{"formula": "double perovskite LiSm2IrO6", "xc": "HSE06", "remark": "4f levels left out", "calculated band gap [eV]": 1.5}
{"formula": "Ba5SrPd4", "sg": "C2/m, no. 12", "xc": "r²SCAN", "elastic constant (C44) [GPa]": 11.3, "elastic constant (C55) [GPa]": 8.1, "elastic constant (C66) [GPa]": 9.3, "elastic constant (C15) [GPa]": 2.5, "elastic constant (C25) [GPa]": -1.4, "elastic constant (C35) [GPa]": -2.7}
{"formula": "Zr2AlGe3", "sg": "Amm2, no. 38", "xc": "r²SCAN", "interband ε2 (3 eV)": 22, "interband ε2 (5 eV)": 14}
{"formula": "FrAgHfTe3", "sg": "P21/m", "xc": "r2SCAN+rVV10", "formation energy [eV per atom]": -0.9}
{"formula": "Mg2Rh3Ge", "sg": "Cmmm", "xc": "r²SCAN", "electrons per atom (filled shells, Rh 4d)": 8.7, "band centre from the Fermi level (filled shells, Rh 4d) [eV]": -2.47, "electrons per atom (filled shells, Ge 4s)": 1.4, "band centre from the Fermi level (filled shells, Ge 4s) [eV]": -9.73, "electrons per atom (filled shells, Ge 4p)": 2.9, "band centre from the Fermi level (filled shells, Ge 4p) [eV]": -4.41}
{"formula": "Sr2Pt4Sn3As", "sg": "P-4m2, no. 115", "xc": "r²SCAN", "absorption of a small sphere in water (400 to 700 nm) [μm²/μm³]": 30, "absorption of a small sphere in water (700 to 1350 nm) [μm²/μm³]": 4.8}
{"formula": "LaMnRuGe2", "sg": "I-4m2, no. 119", "xc": "r²SCAN", "unscreened plasma energy of free electrons [eV]": 3.23, "least unscreened plasma energy over polarisations [eV]": 2.98, "lowest plasmon [eV]": 15.25, "sunlight absorbed by an opaque piece [%]": 50, "daylight through a 10 nm film [%]": 26, "width of hyperbolic range [eV]": 0.00}
{"formula": "YCr2Mn10", "sg": "Cmcm, no. 63", "xc": "r²SCAN", "mean Bader charge (Y) [e]": 1.64, "mean Bader charge (Cr) [e]": -0.11, "mean Bader charge (Mn) [e]": -0.14}
{"formula": "Sc2CoAg", "sg": "P4/mmm, no. 123", "xc": "r²SCAN", "reflectance (450 nm) [%]": 43, "reflectance (550 nm) [%]": 44, "reflectance (633 nm) [%]": 47, "reflectance (650 nm) [%]": 46}
{"formula": "Nb5Ge3B", "sg": "P6_3/mcm, no. 193", "xc": "r²SCAN", "interband ε2 (3 eV)": 15, "interband ε2 (5 eV)": 13}
{"formula": "SrHPO3·H2O", "sg": "P21/c", "xc": "r2SCAN+rVV10", "mean electron effective mass [electron masses]": 1.60}
{"formula": "CeAg8Se6", "sg": "R-3, no. 148", "xc": "r²SCAN", "nearest neighbours (Ag–Se) [Å]": 2.61, "nearest neighbours (Ce–Se) [Å]": 2.91}
{"formula": "YSc2IO8", "sg": "Cmmm, no. 65", "xc": "r2SCAN with spin–orbit coupling", "r2SCAN gap with the coupling [eV]": 2.22}
{"formula": "AgAu2Te4", "sg": "I4_1/a, no. 88", "xc": "r2SCAN+rVV10", "plasma frequency [eV]": 2.04, "rms Fermi velocity [×10⁵ m/s]": 3.26, "resistivity times mean free path [×10⁻¹⁶ Ω m²]": 42.1, "lowest plasma frequency [eV]": 1.14, "highest plasma frequency [eV]": 2.37, "resistivity times mean free path along best axis [×10⁻¹⁶ Ω m²]": 31.8}
{"formula": "Cu(SO4)2", "sg": "C2/m, no. 12", "xc": "r2SCAN+rVV10", "electron density of states mass [m_e]": 22, "effective density of conduction states at 300 K [per cm³]": 2.6e+21, "distance to the next conduction band of its spin [eV]": 0.21, "hole mass [m_e]": 8.7, "hole density of states mass [m_e]": 11, "effective density of valence states at 300 K [per cm³]": 8.8e+20}
{"formula": "Ca3BiI3", "sg": "Pm-3m, no. 221", "xc": "r2SCAN+rVV10", "formation energy [eV per atom]": -1.6}